Calculated properties

r2SCAN meta-GGA gives La4ZrZn5 [P4/mmm] a (ρλ)_max (worst transport axis) of 39.4 ×10⁻¹⁶ Ω m².